B-Ta₂O₅ (C2/c), Bi atom occupying a Ta lattice site, 1 in 8 by DFT-LDA (remark: doubtful: it includes the strain energy of another functional's geometry) -> substitution energy 7.80 eV
Rh₇Ga (Fm3̄m), In atom occupying a Ga lattice site, 1 in 4 by HSE -> substitution energy 0.77 eV
Ti4InSiC2 (P-6m2), B substituting for C, 1 in 8 by HSE (remark: doubtful: it includes the strain energy of another functional's geometry) -> substitution energy 1.17 eV
Cs₂AgNbS₄ (P1̄), Au atom occupying an Ag lattice site, 1 in 4 by HSE -> substitution energy 0.38 eV
ZnIr₂Se₄ (I4₁/amd), Sb atom occupying a Se lattice site, 1 in 16 by AM05 (remark: doubtful: it includes the strain energy of another functional's geometry) -> substitution energy 1.06 eV
Cu3Au-type Pt₃In, Ga atom occupying a Pt lattice site, 1 in 24 by r2SCAN+SOC (remark: doubtful: it includes the strain energy of another functional's geometry) -> substitution energy -0.80 eV
Sr₆S₅Se (C2/m), Lu atom occupying a Sr lattice site (site 1 of 2), 1 in 24 by AM05 (remark: doubtful: it includes the strain energy of another functional's geometry) -> substitution energy 1.19 eV
TiIr₂Al₈ (Immm), Au atom occupying an Ir lattice site, 1 in 6 by SevenNet-l3i5 (machine-learned potential) -> substitution energy 2.16 eV
Nb₆Zn₇ (R3̄m), In atom occupying a Zn lattice site (6-fold site), 1 in 28 by r2SCAN+D3(BJ)+SOC (remark: doubtful: it includes the strain energy of another functional's geometry) -> substitution energy 0.29 eV
Sc2InAl3N6 (P-3m1), Si substituting for Al (site 2 of 2), 1 in 12 by DFT-LDA (remark: doubtful: it includes the strain energy of another functional's geometry) -> substitution energy 1.69 eV
TlSe-type In₀.₅Ga₀.₅Te (I4/mcm), Cd atom occupying a Ga lattice site, 1 in 8 by GGA-PBEsol -> substitution energy 0.05 eV
SrAg2Al3 (P6/mmm), Au substituting for Ag, 1 in 12 by GGA-PBEsol -> substitution energy -0.78 eV
VMo₄GeSi₂ (C2/c), Zn atom occupying a Ge lattice site, 1 in 4 by DFT-LDA (remark: doubtful: it includes the strain energy of another functional's geometry) -> substitution energy -0.14 eV
Ti₂PBi (P6₃/mmc), C atom occupying a P lattice site, 1 in 8 by SevenNet-0 (machine-learned potential) -> substitution energy 0.62 eV
Y₈Ge₃TeSe₄ (R3̄m), I atom occupying a Se lattice site (site 1 of 2), 1 in 8 by GGA-PBEsol -> substitution energy 2.34 eV
MgYAl₄ (P3̄m1), Au atom occupying a Mg lattice site, 1 in 6 by r²SCAN -> substitution energy -0.14 eV
tetragonal spinel NiRh₂O₄, As atom occupying an O lattice site, 1 in 16 by GGA-PBEsol -> substitution energy 2.25 eV
InCu₃Ga₄O₈ (Pmm2), Pb atom occupying a Ga lattice site (site 1 of 2), 1 in 8 by PBEsol+D3(BJ) (remark: doubtful: it includes the strain energy of another functional's geometry) -> substitution energy 4.54 eV
Li2ZnSnSe4 (Pc), Pb substituting for Li (site 1 of 2), 1 in 8 by HSE -> substitution energy 2.80 eV
MoAl₅ (P6₃22), Nb atom occupying an Al lattice site (site 2 of 3), 1 in 40 by GGA-PBEsol -> substitution energy 0.72 eV
Y2Rh5As2 (P4/mmm), Ni substituting for Rh (14-fold site), 1 in 20 by N12 -> substitution energy 0.34 eV
BaHf₄S₈ (R3̄m), N atom occupying a S lattice site (site 2 of 2), 1 in 16 by vdW-DF-cx (remark: doubtful: it includes the strain energy of another functional's geometry) -> substitution energy -0.27 eV
ordered CdSe₀.₆Te₀.₄ (Cm), S atom occupying a Te lattice site (site 1 of 2), 1 in 6 by PET-OMat-S (machine-learned potential) -> substitution energy -0.42 eV
GaAl₅As₃Sb₃ (Pmm2), Se atom occupying a Sb lattice site (site 1 of 3), 1 in 6 by r²SCAN -> substitution energy -0.05 eV
ordered HfAs₀.₅P₀.₅ (R3̄m), Ta atom occupying a Hf lattice site, 1 in 32 by r²SCAN -> substitution energy 1.60 eV
MgRh₂NiC (P4/mmm), Ag atom occupying a Rh lattice site, 1 in 12 by r²SCAN -> substitution energy 1.98 eV
CuAlSTe (I2₁2₁2₁), As atom occupying a S lattice site, 1 in 8 by r²SCAN -> substitution energy 1.73 eV
GaAl6P6Sb (Cm), Hg substituting for Al (site 4 of 6), 1 in 18 by MS0 (remark: doubtful: it includes the strain energy of another functional's geometry) -> substitution energy 1.00 eV
BaPtZn (P6₃/mmc), Cd atom occupying a Zn lattice site, 1 in 12 by SevenNet-0 (machine-learned potential) -> substitution energy 0.24 eV
BaPt₂Zn₄ (P4₂/mnm), Ir atom occupying a Pt lattice site, 1 in 8 by GGA-PBEsol -> substitution energy 1.15 eV
CuCNS (P6₃mc), Cd atom occupying a Cu lattice site, 1 in 8 by PET-OMat-S (machine-learned potential) -> substitution energy 0.29 eV
KNa₂SbCl₆ (R3), Sr atom occupying a Na lattice site (site 1 of 2), 1 in 8 by r²SCAN -> substitution energy -0.70 eV